Simulation summary

| compound | space group | system | method | remark | result |
|---|---|---|---|---|---|
| Si2N2O | Cmc21 | vacancy of N, charge +3, atom: O with 3 Si at 1.76 to 1.93 Å, 4.6 Å from the defect | DFT-r2SCAN | metastable, as the same atoms form a lower defect; a lower, rearranged state exists | ground-state Bader charge of O -1.66 e; defect-induced change in the Bader charge on oxygen -0.02 e |
| GaP | - | Nb dopant on a Ga site | DD-RSH-CAM | - | nearest-neighbor Nb-P distance (charge state +2) 2.39 Å; magnitude of the Nb displacement from its lattice site for defect charge +2 0.13 Å; nearest-neighbor Nb-P distance (charge state +1) 2.41 Å; magnitude of the Nb displacement from its lattice site for defect charge +1 0.12 Å; nearest-neighbor Nb-P distance (charge state 0) 2.42 Å; magnitude of the Nb displacement from its lattice site for defect charge 0 0.07 Å |
| clean C54-TiSi2(001) | - | C atom (bonded to 3 H and F) of intact adsorbed CH3F, coverage 0.64 per nm² | PBEsol ΔSCF on r2SCAN+rVV10 geometries | not checked against measurements; the thin slab distorts; the surface is metastable, as it has a lower form | ΔBE(C 1s) vs. C bonded to 3 H and F in CH3F(g) (adsorbate-free surface work function added) -2.40 eV |
| entrance-channel complex of the gas-phase CoCl2 + H2O2 → Co(OOH)Cl + HCl protolysis | - | quartet | PW6B95-D3(BJ)//ωB97X-D3(BJ) | not checked against measurements | enthalpy change from the free reactants at 298 K -70.0 kJ mol⁻¹ |
| the gas-phase protolysis ScCl3 + HBr → ScBrCl2 + HCl | - | - | collision-limit rate theory on PW6B95-D3(BJ)//ωB97X-D3(BJ) | the same calculation in ωB97M-V missed its lab check on rates; no saddle was found, and the real rate may be far lower | log10 of an upper limit on the rate constant (cm³ molecule⁻¹ s⁻¹) at 100 °C in the high-pressure limit -9.6; log10 of an upper limit on the rate constant (cm³ molecule⁻¹ s⁻¹) at 200 °C in the high-pressure limit -9.6; log10 of an upper limit on the rate constant (cm³ molecule⁻¹ s⁻¹) at 300 °C in the high-pressure limit -9.5; log10 of an upper limit on the rate constant (cm³ molecule⁻¹ s⁻¹) at 400 °C in the high-pressure limit -9.5 |
| Mo | Im-3m | solute Sb on the (110) surface, unreconstructed, with the step along [1-11], on the vicinal (5 4 -1) surface with terraces 11.5 Å wide, one Sb per 8.1 Å of step, with Sb in place of a step-edge Mo atom | DFT-PBEsol | converged only to about 0.04 eV | work function change relative to the clean surface 0.01 eV |
| substitutional zinc impurity at the Σ5 (310)[001] symmetric tilt grain boundary in face-centered cubic copper | - | one Zn atom per 0.20 nm² of boundary, pulled along its normal at 0 K with the lateral lattice held, 40-site bicrystal 3.6 Å across at its narrowest with boundaries 12 Å apart | DFT-r2SCAN | not checked against measurements; usually a few % past an instability | peak normal stress σ_max in an ab initio tensile test 16.7 GPa |
| decomposition of SiH2I2* to SiHI2* + H* over Ni/Si-terminated NiSi(111) in the presence of coadsorbed CO (8.6 nm⁻²) | - | 1.16 nm² cell | RPBE//rev-vdW-DF2 | the surface itself rearranges; the layer rearranges into a higher form than its reference, and a lower one may exist; the barrier may be too low, as DFT didn't follow the whole path | reverse barrier height, Eb,rev, from products at infinite separation on the surface 1.85 eV; ETS relative to the gas-phase reactant 3.25 eV |
| OH adsorbed on Ru/Si-terminated CsCl-type RuSi(110) precovered with 14.4 Si per nm² | - | 0.97 nm² cell | RPBE//rev-vdW-DF2 | the same calculation in rev-vdW-DF2 missed its lab check on clean surfaces; the surface itself rearranges; an adsorbed state may be short-lived | ΔE_form (ref. H2O(g) and H2(g)) -0.80 eV; ΔΔE_ads vs. clean surface (positive = weaker binding) -0.66 eV |
| C | No. 227 | interstitial oxygen atom at a 90° Shockley partial dislocation, Burgers vector 1/6⟨112⟩, line along ⟨110⟩, glide plane (111), core structure: glide set, with the double-period reconstruction, one defect per 10.1 Å of line | HSE06 on r2SCAN geometries | not checked against measurements | thermodynamically stable defect charge state at the core, midgap Fermi level 0.00 e; lowest-formation-energy charge state in the bulk crystal, EF at midgap 0.00 e |
| a-In–Ga–Zn–O with cation ratio In:Ga:Zn = 4:1:1 | - | O atom (bonded to 4 In; 3.43 Å from the defect) at an O vacancy holding one H (charge -1; as H on metal; the missing O was bonded to 3 In; nearest metals In at 1.4 Å, In at 2.2 Å, In at 2.6 Å, In at 3.6 Å and Ga at 3.8 Å) | DFT-r2SCAN | not checked against measurements; a learned potential made the glass; metals trap two of the electrons, and in HSE06 such forms are almost never as stable as charge +1; includes a lasting rearrangement of the glass; without the cell's charged background, about 0.2 eV higher per unit of positive charge; with the core hole its sign may differ | O 1s binding energy shift in the initial-state approximation, relative to the O mean in the pristine film -0.02 eV; defect-induced initial-state shift in the O 1s binding energy of the same atom 0.23 eV |
| HfZrO4 | No. 7 | La dopant on a Hf site next to a W dopant on a Hf site, polar orthorhombic phase, Hf and Zr in alternate (001) planes, charge -1, spin 1, about C1 symmetry | r2SCAN on HSE06 geometries | - | total hafnium spin population 0.02 electrons; total lanthanum spin population 0.01 electrons; total oxygen spin population 0.43 electrons; total tungsten spin population 1.47 electrons; total zirconium spin population 0.08 electrons |